| Crystal | Space group | Method | Result |
|---|---|---|---|
| Ti-Cu-Au compound Ti<sub>2</sub>CuAu<sub>2</sub> | C2/m | r²SCAN | shortest Cu–Au bond length 2.68 Å; shortest Ti–Cu bond length 2.69 Å; shortest Ti–Au bond length 2.71 Å |
| Eu-Ni compound EuNi<sub>2</sub> | Fd-3m | r²SCAN | smallest nickel–nickel separation d<sub>min</sub> 2.55 Å; shortest Eu–Ni bond length 2.99 Å |